Simulation summary

[LAK with a full core hole on r2SCAN geometries] amorphous InGaZnO4, mean spectrum of 8 random O atoms, defect-free, quenched sample 5, 1 eV broadening, energy scale calibrated to ZnO's measured peak (remark: not checked against measurements; a learned potential made the glass): X-ray absorption cross-section σ at O K-edge peak 1 of 2 = 0.96 Mb, O K-edge absorption cross section at the 2nd of 2 peaks = 0.80 Mb